Calculated properties

r2SCAN+rVV10 run on (213̄0)-oriented Nb₂Ti surface (P3̄m1) finished: work function = 4.29 eV